With PBEsol, we obtain for the band of the bend of OH bonded to Si (mixed with the Si-O stretch of OH bonded to Si; one mode per cell) at the reacting site before the step O-H* + O-Hf(NEtMe)3* → (O)2Hf(NEtMe)2* + HNEtMe (earlier: Hf(NEtMe)4 binds at O-H and loses NEtMe as HNEtMe) on amorphous SiO2 with 4.1 OH per nm² (1.5 nm² cell) (remark: not checked against measurements; one small patch, and a learned potential made the glass) an infrared intensity (per cell, field normal to the surface) of 1.6 km/mol.